GaIn2PAs2 (space group #44)
functional: PBE
longest distance from As to its first shell of neighbours: 2.651 Å

W4Mo3 intermetallic (space group #12)
functional: PBE
remark: doubtful: it includes the strain energy of another functional's geometry
energy of formation: 0.01 eV/atom